First-principles data

We ran phonons alone in PBEsol, at 300 K on BaPd₃Zn₂ (space group P6/mmm, hexagonal) and found that its electronic mean free path ℓ at T = 300 K is 17.4 nm.

When CaCd₃ (space group Pm-3m, cubic) is calculated with PBEsol, the enthalpy of formation is -0.23 eV atom⁻¹. In experiments on CaCd3 (phase not stated), the formation enthalpy is -126 kJ/mol, or -0.3265 eV/atom.

We ran r²SCAN on Li₆Rh₇Al₁₆ (space group Fm-3m, cubic) and found that its width of the hyperbolic energy window is 0.00 eV, its C* (CIE L*C*h) is 18, its L* colour parameter is 72, its a* (+ red, − green) is 13, its b* value is 13 and its lowest of the three principal plasma energies is 3.21 eV.

We ran HSE06 on cubic antiperovskite Ca₃PN and found that its calculated Eg (direct) is 1.61 eV.

We ran r²SCAN on LiMg₂Tl₅ (space group P4/mmm, tetragonal) and found that its density ρ is 8.97 g/cm³, its energy above the lowest-energy combination of other phases is 41 meV atom⁻¹, its E_coh is 1.97 eV atom⁻¹ and its density of states at the Fermi level is 0.38 per eV per atom.

We ran r²SCAN on Zn₄AlPS₄ (space group I-4, tetragonal) and found that its density ρ is 3.75 g/cm³, its energy above the lowest-energy combination of other phases is 25 meV atom⁻¹ and its E_coh is 3.38 eV atom⁻¹.

When RbReO₃ (space group Pm-3m, cubic) is calculated with PBEsol, the logarithmic average phonon frequency ω_log is 41.3 meV and the λep⟨(ħω)²⟩ is 559 meV².

We ran r²SCAN, from the optical spectrum on TaNiP (space group Pnma) and found that its plasma frequency of the Drude term is 2.41 eV.